When NaRb$_{2}$Ag$_{3}$BiSb in R3m is calculated with PET-OMat-S (machine-learned potential), the mean atomic volume is 36.4 Å³/atom.